DFT results

- (11-1) monoclinic Na6LiBa2 surface in C2/m: r2SCAN+rVV10 surface energy 0.3 J/m²